With transition-state theory on rev-vdW-DF2//r2SCAN+rVV10, we obtain for the reaction Ru(cymene)(chd·H)* + H2 → RuH(cymene)* + chd·H2 on amorphous SiO2 with 4.1 OH/nm² after O-H* + Ru(cymene)(chd) → O-Ru(cymene)(chd·H)* (at a gas pressure of 10 Pa, in a 1.45 nm² simulation cell) (remark: not checked against measurements; a higher saddle may lie on the way; a lower path may exist; a structure isn't fully relaxed; one patch of a glass that a learned potential made; the precursor's own reaction is doubtful; the slab has a lower form; with estimated vibrations) a log10 of the net rate per site in s⁻¹, ignoring competing reactions (150 °C) of -12.0, a log10 of the net rate per site in s⁻¹, ignoring competing reactions (250 °C) of -9.1, a log10 of the net rate per site in s⁻¹, ignoring competing reactions (350 °C) of -7.2 and a log10 of the net rate per site in s⁻¹, ignoring competing reactions (450 °C) of -5.8.

With transition-state theory on rev-vdW-DF2//r2SCAN+rVV10, we obtain for the reaction C3H8N* + H2 → NMe3 + H* at a full inhibitor layer of trimethylamine (bound by NMe3 → C3H8N* + ½ H2; 3.3 per nm²) on pristine Mo(110) (at a gas pressure of 10 Pa, in a 1.54 nm² simulation cell) (remark: r2SCAN+rVV10 missed its lab check on layers' densities and losses; the loss may only thin the layer; the saddle may be that of another motion) a log10 of the net rate per site in s⁻¹, ignoring competing reactions (150 °C) of -5.6, a log10 of the net rate per site in s⁻¹, ignoring competing reactions (250 °C) of -1.9, a log10 of the net rate per site in s⁻¹, ignoring competing reactions (350 °C) of 0.5 and a log10 of the net rate per site in s⁻¹, ignoring competing reactions (450 °C) of 2.0.

With transition-state theory on optB88-vdW//r2SCAN+rVV10, we obtain for the reaction [C4H10Si]H* + MoO2Cl2 → [C4H10Si]MoO2Cl* + HCl at a full inhibitor layer of butylsilane (bound by SiH3(nBu) → SiC4H11* + ½ H2; 5.6 per nm²) on bare TiN(100) (1.78 nm² cell, gas at 10 Pa) (remark: not checked against measurements; from a constrained structure, not a true saddle; the reference layer relaxed to a lower form; the top may be a constrained point on the way into the layer; with estimated vibrations) a log10 of the rate constant of the reaction from the adsorbed state in s⁻¹ (400 °C) of -11.3.

Calculations on the reaction MoO2(acac)2 → MoO2(acac)* + acac* (MoO2(acac)2 = bis(acetylacetonato)dioxomolybdenum) on hydroxylated monoclinic ZrO2(-111) with 4.5 bridging OH nm⁻² (at a gas pressure of 10 Pa, in a 1.33 nm² simulation cell) with transition-state theory on r2SCAN+rVV10 (remark: this method missed its lab check on sticking probabilities; a lower path may exist; includes a rearrangement of the surface; other bonds change too; the saddle may be that of another motion; with estimated vibrations) yield a log10 of the net rate per site in s⁻¹, ignoring competing reactions (150 °C) of 2.2, a log10 of the net rate per site in s⁻¹, ignoring competing reactions (250 °C) of 4.0, a log10 of the net rate per site in s⁻¹, ignoring competing reactions (350 °C) of 4.1 and a log10 of the net rate per site in s⁻¹, ignoring competing reactions (450 °C) of 3.5.